crystal; case; theory; remark; solute segregation energy, referenced to a substitutional site in bulk CuAl₂ (negative values favour segregation) [eV]
Ti_Cu at the (211) twin boundary in θ-CuAl₂; Cu substitutional site, 2.8 Å off the boundary plane, 1 solute/0.74 nm²; r²SCAN; "not checked against measurements; a lower, rearranged form isn't counted"; -0.12